First-principles data

Formula	Symmetry	Case	Method	Remark	Result
2H delafossite silver aluminium oxide	-	-1.5% biaxial strain parallel to (11-20)	HSE06	-	calculated minimum direct band gap 4.143 eV
Cd2Be2SeTe3	Fmm2	-	GW (G₀W₀@HSE06)	-	calculated minimum direct band gap 2.541 eV
sodium metagallate	R-3m	+1% biaxial strain parallel to (0001)	DD-RSH-CAM	-	calculated minimum direct band gap 7.027 eV
CuCsSe	Cmcm	-	HSE06	-	calculated minimum direct band gap 2.780 eV; reciprocal of the direction-averaged inverse hole effective mass 0.681 mₑ; Voigt–Reuss–Hill shear modulus 5.96 GPa; Young's modulus E in the Hill approximation 15.66 GPa; polycrystalline Poisson's ratio ν (Hill average) 0.312; polycrystalline longitudinal sound velocity 2.329 km/s
Al2Ga3P3N2	R3m	-	MGGAC	doubtful: the gap is so narrow that the bands may be crossed or inverted	calculated minimum direct band gap 0.043 eV
MgAgI3	R-3	-	r2SCAN+D3(BJ)	-	calculated minimum direct band gap 3.318 eV
ordered Ba0.25Ca0.75Se	P63/mmc	-	PBE0	-	calculated minimum direct band gap 4.185 eV
Cd3Se2Te	Imm2	-	rSCAN	-	calculated minimum direct band gap 0.856 eV